Task: estimate the DFT-r2SCAN result for Ga replacing Hf near the interface of an amorphous HfO2 layer on amorphous In3GaZn2O8 (d = 5.8 Å from interface 2 into a-HfO2, local coordination 6 × O) (remark: one site in one model; a metastable level in HSE06; involves a charge at which the stack's own anions bond to each other; the same calculation in HSE06 missed its lab check).
Answer: +1/0 trap level above the valence band edge of amorphous In3GaZn2O8 0.61 eV

Task: estimate the DFT-r2SCAN result for V_O–N complex near the a-Al2O3/a-In3GaZn2O8 interface (a-In3GaZn2O8 side of interface 2, d = 6.7 Å) (remark: one site in one model; a metastable level in HSE06; the glass itself may hold the carrier; the defect moves or rebonds away from this site; includes a wider rearrangement of the stack; the same calculation in HSE06 missed its lab check).
Answer: +3/+2 trap level above the valence band edge of amorphous In3GaZn2O8 0.49 eV